DFT results

crystal  symmetry  system  functional  remark  result
ZrSi  Cmcm  Zr vacancy  r²SCAN + dilute-defect thermodynamics with r²SCAN vibrations  this method missed its lab check on diffusion in compounds  log10 of the equilibrium concentration per lattice site at 400 °C (stoichiometric crystal) -16.5; log10 of the equilibrium concentration per lattice site at 400 °C (0.2 at.% excess Si) -6.6; log10 of the equilibrium concentration per lattice site at 400 °C (0.2 at.% excess Zr) -30.6
zirconium trialuminide (Al<sub>3</sub>Zr)  Pm-3m  missing Al atom  RPBE + dilute-defect thermodynamics with r²SCAN vibrations  the same calculation in r2SCAN missed its lab check on diffusion in compounds  log10 of the equilibrium concentration per lattice site at 400 °C (stoichiometric crystal) -4.4; log10 of the equilibrium concentration per lattice site at 400 °C (0.2 at.% excess Al) -5.1; log10 of the equilibrium concentration per lattice site at 400 °C (0.2 at.% excess Zr) -3.7
pentamolybdenum trisilicide (Mo<sub>5</sub>Si<sub>3</sub>)  I4/mcm  Mo antisite on the Si site, site of multiplicity 8 and site symmetry m.2m  r²SCAN + dilute-defect thermodynamics with r²SCAN vibrations  not checked against measurements  log10 of the equilibrium concentration per lattice site at 400 °C (stoichiometric crystal) -9.0; log10 of the equilibrium concentration per lattice site at 400 °C (0.2 at.% excess Mo) -2.7; log10 of the equilibrium concentration per lattice site at 400 °C (0.2 at.% excess Si) -16.2
VSi2  P6222  interstitial Si, in an open site, not as a dumbbell, lowest such form found  r²SCAN + dilute-defect thermodynamics with r²SCAN vibrations  not checked against measurements  log10 of the equilibrium concentration per lattice site at 400 °C (stoichiometric crystal) -32.1; log10 of the equilibrium concentration per lattice site at 400 °C (0.2 at.% excess Si) -26.0; log10 of the equilibrium concentration per lattice site at 400 °C (0.2 at.% excess V) -36.1
Ni2Si  Pnma  Ni on Si's site  r²SCAN + dilute-defect thermodynamics with r²SCAN vibrations  not checked against measurements  log10 of the equilibrium concentration per lattice site at 400 °C (stoichiometric crystal) -7.1; log10 of the equilibrium concentration per lattice site at 400 °C (0.2 at.% excess Ni) -2.7; log10 of the equilibrium concentration per lattice site at 400 °C (0.2 at.% excess Si) -20.1
Al<sub>6</sub>Re  Cmcm  Re antisite on the Al site, on the 8-fold Wyckoff site (m..)  PBEsol + dilute-defect thermodynamics with r²SCAN vibrations  not checked against measurements  log10 of the equilibrium concentration per lattice site at 400 °C (stoichiometric crystal) -11.7; log10 of the equilibrium concentration per lattice site at 400 °C (0.2 at.% excess Al) -19.7; log10 of the equilibrium concentration per lattice site at 400 °C (0.2 at.% excess Re) -2.7
Al<sub>3</sub>Lu  Pm-3m  Lu interstitial, lowest-energy non-dumbbell interstitial found, in an open site  r²SCAN + dilute-defect thermodynamics with r²SCAN vibrations  not checked against measurements  log10 of the equilibrium concentration per lattice site at 400 °C (stoichiometric crystal) -25.1; log10 of the equilibrium concentration per lattice site at 400 °C (0.2 at.% excess Al) -32.2; log10 of the equilibrium concentration per lattice site at 400 °C (0.2 at.% excess Lu) -16.1
yttrium monosilicide (YSi)  Cmcm  missing Y atom  RPBE + dilute-defect thermodynamics with r²SCAN vibrations  the same calculation in r2SCAN missed its lab check on diffusion in compounds  log10 of the equilibrium concentration per lattice site at 400 °C (stoichiometric crystal) -13.8; log10 of the equilibrium concentration per lattice site at 400 °C (0.2 at.% excess Si) -6.7; log10 of the equilibrium concentration per lattice site at 400 °C (0.2 at.% excess Y) -25.1
Al8Mo3  C2/m  Mo on Al's site paired with interstitial Al, lowest such form found, cell with β = 101°  r²SCAN + dilute-defect thermodynamics with r²SCAN vibrations  not checked against measurements; uses lower magnetic states in which it wasn't relaxed  log10 of the equilibrium concentration per lattice site at 400 °C (stoichiometric crystal) -39.4; log10 of the equilibrium concentration per lattice site at 400 °C (0.2 at.% excess Al) -47.9; log10 of the equilibrium concentration per lattice site at 400 °C (0.2 at.% excess Mo) -31.5
PdAl  P2<sub>1</sub>3  Al_Pd antisite paired with an Pd interstitial, lowest-energy structure identified  PBEsol + dilute-defect thermodynamics with r²SCAN vibrations  not checked against measurements  log10 of the equilibrium concentration per lattice site at 400 °C (stoichiometric crystal) -25.2; log10 of the equilibrium concentration per lattice site at 400 °C (0.2 at.% excess Al) -21.0; log10 of the equilibrium concentration per lattice site at 400 °C (0.2 at.% excess Pd) -29.3
CuAl  C2/m  Al antisite on the Cu site, monoclinic cell with β = 125°, site of point symmetry m and multiplicity 4, lowest such form identified  r²SCAN + dilute-defect thermodynamics with r²SCAN vibrations  not checked against measurements  log10 of the equilibrium concentration per lattice site at 400 °C (stoichiometric crystal) -4.5; log10 of the equilibrium concentration per lattice site at 400 °C (0.2 at.% excess Al) -3.4; log10 of the equilibrium concentration per lattice site at 400 °C (0.2 at.% excess Cu) -5.6
Al<sub>3</sub>Y  P6<sub>3</sub>/mmc  Y_Al antisite paired with an Al interstitial, lowest-energy structure identified  PBEsol + dilute-defect thermodynamics with r²SCAN vibrations  not checked against measurements  log10 of the equilibrium concentration per lattice site at 400 °C (stoichiometric crystal) -32.4; log10 of the equilibrium concentration per lattice site at 400 °C (0.2 at.% excess Al) -39.1; log10 of the equilibrium concentration per lattice site at 400 °C (0.2 at.% excess Y) -22.4